DFT results

Compound	Space group	Method	Theoretical difference between the direct and fundamental band gaps (GLLB-SC) [eV]
PbBrCl	P-62m, #189	GLLB-SC	0.00